First-principles data

- FeOsRhGe in F-43m: PBEsol+SOC density of states within about 0.2 eV of the Fermi level 0.846 states/eV per atom, largest spin moment on one atom 2.924 μB, largest orbital moment on one atom, in size 0.094 μB
- AgO$_{4}$Sr$_{2}$ in I4/mmm: hybrid DFT (HSE06) density of states within about 0.2 eV of the Fermi level 0.057 states/eV per atom
- CoAl3 in Cmcm: hybrid DFT (HSE06) density of states within about 0.2 eV of the Fermi level 0.295 states/eV per atom
- Ag$_{3}$Zn in Pm$\bar{3}$m: SCAN density of states within about 0.2 eV of the Fermi level 0.259 states/eV per atom, mean Fermi velocity 12.40 10⁵ m/s
- MgPd$_{2}$Zr in Fm$\bar{3}$m: rVV10 density of states within about 0.2 eV of the Fermi level 0.684 states/eV per atom, mean Fermi velocity 4.946 10⁵ m/s
- IrMg$_{4}$Rh$_{3}$ in R$\bar{3}$m: BEEF-vdW density of states within about 0.2 eV of the Fermi level 0.704 states/eV per atom
- AlCaMgPt$_{2}$ in I$\bar{4}$m2: mBEEF density of states within about 0.2 eV of the Fermi level 0.387 states/eV per atom
- hexagonal MnPtGa in P63/mmc: DFT-PBEsol density of states within about 0.2 eV of the Fermi level 0.568 states/eV per atom, spin polarisation near the Fermi level -29.66 %, largest spin moment on one atom 3.365 μB
- Al$_{2}$Co$_{3}$Zr in P4/mmm: DFT (r2SCAN) density of states within about 0.2 eV of the Fermi level 0.499 states/eV per atom
- MnP-type nickel monosilicide: MS2 density of states within about 0.2 eV of the Fermi level 0.247 states/eV per atom
- MoPt$_{2}$W in Pmm2: hybrid DFT (HSE06) density of states within about 0.2 eV of the Fermi level 0.410 states/eV per atom, mean Fermi velocity 5.438 10⁵ m/s
- Hf$_{4}$Ru in I4/m, at 6 GPa: hybrid DFT (HSE06) density of states within about 0.2 eV of the Fermi level 0.839 states/eV per atom